Simulation summary

Q: What does HSE06 ΔSCF on r2SCAN geometries give for an O_N center in boron nitride (F4̄3m, no. 216) (charge -1, atom: B with 3 N at 1.53 Å and 1 B at 1.64 Å, 2.3 Å from the defect) (remark: such values missed their lab check, which had only other elements)?
A: The B 1s core-level shift relative to the perfect crystal is -3.06 eV.

Task: estimate the r2SCAN ΔSCF on r2SCAN+rVV10 geometries result for a B atom (bonded to 3 Cl, and to O of the surface) of intact adsorbed BCl3 on (101) face of alpha-cristobalite SiO₂ with 2.4 O-bound trimethylsilyl groups and 2.4 OH groups per square nanometre (at a coverage of 0.61/nm²) (remark: not checked against measurements; one of several forms of this termination; at best metastable, as a reacted form is lower).
Answer: B 1s XPS peak shift in binding energy, referenced to B with 3 bonded Cl neighbours in BCl₃ vapour -1.62 eV, initial-state B 1s chemical shift referenced to B bonded to 3 Cl atoms in the free BCl₃ molecule -0.60 eV and screening contribution to the B 1s binding energy shift with respect to B bound to 3 Cl atoms in gaseous BCl₃ -1.02 eV

Task: estimate the HSE06 ΔSCF on r2SCAN geometries result for a B_Si-Cuᵢ pair in diamond cubic silicon (charge 0, atom: B with 4 Si at 2.06 to 2.16 Å and 1 Cu at 2.10 Å, part of the defect) (remark: such values missed their lab check, which had only other elements; one k-point can split like atoms by about 0.3 eV).
Answer: B 1s core-level binding energy shift relative to substitutional B on the Si site in charge state -1 0.85 eV

Q: What does PBEsol ΔSCF on r2SCAN+rVV10 geometries give for a B atom (in BCl2; bonded to 2 Cl, and to N of the surface) of reacted BCl3 (split into BCl2 (on N and Si) and Cl (on Si)) on clean β-Si₃N₄(0001) surface (at a coverage of 0.67/nm²) (remark: not checked against measurements; the surface is metastable, as it has a lower form; other products may be lower; less sure, as electrons probably drifted into a level that the hole pulls down)?
A: The B 1s XPS peak shift in binding energy, referenced to B with 3 bonded Cl neighbours in BCl₃ vapour is -1.28 eV.

Q: What does r2SCAN ΔSCF give for a B_C center in 4H-silicon carbide (4H polytype, charge -1, on the C site with 4 Si at 1.89 Å, atom: B with 4 Si at 1.91 Å, part of the defect) (remark: such values missed their lab check, which had only other elements)?
A: The B 1s core-level binding energy shift relative to substitutional B on the Si site in charge state -1 is -3.98 eV, the initial-state term of ΔEB(B 1s) (reference: B on the Si site, defect charge -1) is -3.76 eV and the final-state contribution to the B 1s core-level shift relative to B on the Si site in charge state -1 is -0.22 eV.